Simulation summary

Formula & Symmetry & Functional & Result \\
\hline
V6NiAu & Pm-3 & DFT (r2SCAN) & modulus of the V atomic spin moment with SO coupling 0.77 Bohr magnetons \\
lithium ytterbium plutonium fluoride Li2YbPuF8 & I-4, #82 & DFT (r2SCAN) & modulus of the Yb atomic spin moment with SO coupling 0.55 Bohr magnetons; modulus of the Pu atomic spin moment with SO coupling 4.00 Bohr magnetons; net spin magnetisation including spin-orbit coupling 3.94 μB per formula unit \\